* In<sub>3</sub>P<sub>2</sub>Sb [P3m1], (11-20) surface, 6.5 Å film: DFT-LDA ionization potential (IP) 5.12 eV
* α-Al<sub>2</sub>O<sub>3</sub>, (0001) surface, 4.4 Å film: PBEsol+D3(BJ) ionization potential (IP) 5.74 eV
* CaCl<sub>2</sub> [Fm-3m], (111) surface, 3.8 Å film: SCAN ionization potential (IP) 7.70 eV
* MgZn3O4 [R3m], (11-20) surface, 6.4 Å film: PBE+D3(BJ) ionization potential (IP) 5.77 eV
* aluminum chloride (AlCl3) [#12], 2D sheet, 3L: r2SCAN+rVV10 ionization potential (IP) 8.15 eV
* Sb6Se2Te7 [C2/m], sheet, 1 layer: HSE ionization potential (IP) 5.36 eV
* zinc blende AlSb, (110) surface, 10.9 Å film: HSE ionization potential (IP) 5.28 eV; vs lab value: ionisation energy = 5.22 eV (single crystal, (110) face, 2e+17 carriers per cm³, 300 K, p-type, photoemission threshold)
* rock-salt NaCl [Fm-3m], (110) surface, 8.0 Å film: HSE06@PBE ionization potential (IP) 7.39 eV; vs lab value: NaCl (Fm-3m): ionisation energy = 8.54 eV (photoelectric threshold)
* thortveitite-type Mg<sub>2</sub>As<sub>2</sub>O<sub>7</sub>, (110) surface, 10.2 Å film: GGA-PBEsol ionization potential (IP) 7.67 eV
* wurtzite InP [P6<sub>3</sub>mc], (10-10) surface, 7.1 Å film: DFT-LDA ionization potential (IP) 5.32 eV; vs lab value: InP (F-43m): ionisation energy = 5.7 eV (sum of gap and electron affinity)
* ordered AlTe<sub>0.25</sub>Se<sub>0.25</sub>S<sub>0.5</sub>, sheet: r²SCAN (remark: doubtful) ionization potential (IP) 5.67 eV
* MgLiBi [F-43m], (110) surface, 9.3 Å film: GGA-PBE (remark: doubtful: the cells may differ in a second way, such as a distortion that only some of them made, so their differences needn't come from the stated change) ionization potential (IP) 4.09 eV